Calculated properties

[PBEsol] BaCaZn2Bi2H2 (Pm), 2 + 2 superlattice: heat of formation = -0.52 eV per atom
[TM] Hf2CrZn (No. 123) (remark: doubtful: it includes the strain energy of another functional's geometry): heat of formation = -0.06 eV per atom